Computed values

DFT (PBEsol) gives the cadmium mercury selenide Cd4HgSe5 (I-4) a computed direct band gap of 0.170 eV.

PBE0 predicts that Cs4H4TeS3 (Cm) has a computed direct band gap of 3.090 eV.

GW (G₀W₀@HSE06) predicts that silicon carbide (Imm2) (at 15 GPa) has a computed direct band gap of 2.614 eV. When SiC (cubic, F-43m) at ambient pressure is measured, the smallest direct gap is 6.0 eV (300 K).

GW (G₀W₀@r²SCAN) gives aluminum antimonide (+0.75% shear strain between [110] and [001]) a computed direct band gap of 2.501 eV. In the lab, AlSb (F-43m) shows a smallest direct gap of 2.22 eV (single crystal, 300 K, p-type, electroreflectance).